Calculated properties

At the PBEsol level, La4NdRu4As2P2O6 (space group I4/mmm) shows a mass density of 7.19 g/cm^3, a signed distance to the hull of all other phases (positive above) of 47 meV per atom and a DOS at EF of 0.29 per eV per atom.

At the r²SCAN level, WSiC2 (space group P63/mmc) shows a K0 of 339 GPa.

According to r²SCAN, Ba3Bi4O12 (space group Im-3m) has a width of the transparency window above the lowest plasmon of 0.23 eV, a width of the hyperbolic energy window of 0.00 eV, a metric chroma (C*) of 9, a CIELAB lightness of 36, an a* of -3 and a CIE b* of -8.

At the r²SCAN level, Lu2SnN (space group P63/mmc) shows a r2SCAN resistivity of a square wire of width 8 nm at 300 K of 28.0 uOhm cm.